Computed values

At the hybrid DFT (HSE06) level, the (100) surface of Ni5Ga2Sb [I4/mmm] (7.5 Å film) shows a vacuum work function of 4.55 eV.
At the MS0 level, the (100) surface of BaCo2Ge2 [I4/mmm] (4.0 Å film) (remark: doubtful) shows a vacuum work function of 4.39 eV.
According to DFT (PBEsol), the (100) surface of Y4CoAg [C2/c] (8.1-Å-thick slab) (remark: doubtful: the cells may differ in a second way, such as a distortion that only some of them made, so their differences needn't come from the stated change) has a vacuum work function of 3.20 eV.
At the r2SCAN+rVV10+SOC level, the (100) surface of BaAg3Sn [I4mm] (5.0-Å-thick slab) shows a vacuum work function of 3.33 eV.
At the DFT (r2SCAN) level, a (001) film of Pd2Te (about 12 Å thick) shows a vacuum work function of 4.40 eV.
At the r2SCAN+D3(BJ)-ATM level, neutral V_Se (site 1 of 3) in a sheet of HfZrSSe3 (48 atoms per supercell) shows a vacuum work function of 4.91 eV.
According to r2SCAN+SOC, the (100) surface of SrPd2Sb2 [P4/nmm] (11.6 Å film) has a vacuum work function of 4.02 eV.
According to DFT (PBEsol), the (010) surface of Ag2GeTe3 [Imm2] (13.1-Å-thick slab) has a vacuum work function of 4.87 eV.
According to vdW-DF3-opt2, the (001) surface of Ni4CuSe8 [F-43m] (4.9 Å film) has a vacuum work function of 5.45 eV.
At the DFT (LDA) level, the (100) surface of Hf2IrSi2 [P4/mbm] (12.4 Å film) shows a vacuum work function of 4.16 eV.
According to DFT (PBEsol), the (100) surface of NbFeNi2 [I4/mmm] (7.2-Å-thick slab) has a vacuum work function of 4.41 eV.
At the BLYP level, a (110) surface slab of ZrPd2In (roughly 7 angstroms thick) shows a vacuum work function of 3.85 eV.